We ran harmonic transition-state theory on rev-vdW-DF2 on the reaction Ni(CH2CHCH)(Cp)* → Ni(Cp)* + CH2CHCH* on Ni/Si-terminated NiSi(111) (remark: this method missed its lab check on barriers) and found that its decadic logarithm of the forward rate coefficient in s⁻¹ at 200 °C is 7.3, its decadic logarithm of the forward rate coefficient in s⁻¹ at 300 °C is 8.2, its decadic logarithm of the forward rate coefficient in s⁻¹ at 400 °C is 8.9 and its log10 of the backward rate constant in site⁻¹ s⁻¹ at 300 °C and unit coverages is 2.5.
We ran r²SCAN+rVV10 on initially bare wurtzite ZnO(10-10), after adsorbing 8.9 H per nm² (1.34 nm² cell) and found that its vacuum-level shift ΔE_vac from the unmodified surface, with the slab-interior potential as reference is 0.55 eV.